| Formula | Space group | Theory | Result |
|---|---|---|---|
| monoclinic Sr3La2UAs6 | C2/m | r²SCAN+rVV10 | occupation n_5d per La atom 1.9; occupation n_4f per La atom 0.2; band center ε_4f − E_VBM of occupied La states -0.82 eV; occupation n_6d per U atom 2.9; occupation n_5f per U atom 2.7; band center ε_5f − E_VBM of occupied U states -0.63 eV |
| TlSrYCl6 | P-31c | r²SCAN+rVV10 | main component V_zz of the EFG tensor at Tl 2.49 ×10²¹ V/m²; Tl-site field-gradient asymmetry parameter 0.00; main component V_zz of the EFG tensor at Sr 2.41 ×10²¹ V/m²; Sr-site field-gradient asymmetry parameter 0.00; absolute value of the nuclear quadrupole coupling constant of strontium 17.8 MHz; highest pure quadrupole resonance frequency of strontium 2.97 MHz |
| monoclinic sodium silicide | C2/c | r²SCAN shifted to the HSE06 gap | refractive index in the long-wavelength limit 3.02; ε_inf 9.11; 589 nm refractive index 3.92; long-wavelength birefringence 0.087; birefringence Δn at 589 nm 0.335; photon energy hν at the 1 per micron onset of direct absorption 1.83 eV |
| Hf2Zr2Pd | C2/m | r²SCAN | free-carrier plasma frequency 3.79 eV; √⟨v_F²⟩ 3.63 ×10⁵ m/s; product of resistivity and mean free path 13.0 ×10⁻¹⁶ Ω m²; min. plasma freq. 3.35 eV; Drude plasma energy (maximum over directions) 4.40 eV; best-axis ρλ 9.66 ×10⁻¹⁶ Ω m² |
| CsS2 | I-42d | r²SCAN+rVV10 | average volume per atom 35.1 Å³/atom |
| tetragonal ZrCuAs2 | I4/mmm | r²SCAN | occupation n_4p per As atom 3.7; As 4p-band center vs. E_F (occupied states) -4.55 eV |
| Ag3Au5 | Pmm2 | r²SCAN | Re ε_r at 633 nm wavelength -14; imaginary dielectric function ε_2(633 nm) 2.5 |
| tetragonal ScTiRu2 | P4/mmm | r²SCAN | bare conduction-electron plasma energy E_p 6.16 eV; lowest of the three principal unscreened plasma energies 5.98 eV; first (lowest) plasmon energy 11.23 eV; total solar absorptance of an opaque surface 42 %; visible light transmission (VLT) through a 10 nm film 14 %; spectral width of the indefinite-permittivity range 0.00 eV |
| monoclinic Pu2IBr3 | C2/m | r²SCAN+rVV10 | mean Bader effective charge Q_B of Pu 1.42 e; mean Bader effective charge Q_B of I -0.67 e; mean Bader effective charge Q_B of Br -0.73 e |
| monoclinic HfVTe4 | C2/m | r²SCAN+rVV10 | magnetization M 0.00 Bohr magnetons per atom |
| orthorhombic VSnSb | Fmmm | r²SCAN | main component V_zz of the EFG tensor at Sb 13.5 ×10²¹ V/m²; Sb-site field-gradient asymmetry parameter 0.96; absolute value of the nuclear quadrupole coupling constant of antimony 177 MHz; highest pure quadrupole resonance frequency of antimony 47.2 MHz |
| BaCa2Ir | Cmcm | r²SCAN+rVV10 | mean Bader effective charge Q_B of Ba 0.79 e; mean Bader effective charge Q_B of Ca 0.94 e; mean Bader effective charge Q_B of Ir -2.67 e |